Calculated properties

formula & symmetry & method & remark & net spin moment [μ_B/atom] \\
\hline
GeB5O7F3 & Cc & PBEsol & - & 0.00 \\
GaNaSe$_{2}$ & I$\bar{4}$2d & r²SCAN & - & 0.00 \\
Ca$_{3}$Sr$_{2}$Ge$_{3}$ & I4cm & r²SCAN & - & 0.00 \\
SnAuTh & Imm2 & r²SCAN & - & 0.00 \\
PbPO$_{3}$F & P3$_{1}$ & r²SCAN & - & 0.00 \\
FeNi$_{5}$Li$_{2}$O$_{8}$ & Cmmm & r2SCAN+U & the magnetic order is undecided & 0.38 \\
Al$_{2}$IrSi & P$\bar{3}$m1 & r²SCAN & - & 0.00 \\
Si$_{4}$O$_{5}$H$_{5}$F$_{11}$ & P1 & r2SCAN+rVV10 & - & 0.00 \\
Tl$_{3}$Ca & Pm$\bar{3}$m & r2SCAN+rVV10 & - & 0.00 \\
AcCsO$_{2}$ & R3m & PBEsol & - & 0.00 \\
CuSrSbOS$_{2}$ & P2$_{1}$/m & r2SCAN+rVV10 & - & 0.00 \\
strontium metatantalate & P$\bar{3}$1m & r2SCAN+rVV10 & - & 0.00 \\
Bi2BrF7 & Cm & r2SCAN+rVV10 & - & 0.00 \\
AlMgCsF$_{6}$ & Imma & HSE06 & - & 0.00 \\
ordered K$_{0.2}$Na$_{0.8}$Cl & P6$_{3}$/mmc & r2SCAN+rVV10 & - & 0.00 \\
Tc$_{3}$O$_{8}$F$_{5}$ & P$\bar{1}$ & r2SCAN+rVV10 & - & 0.00 \\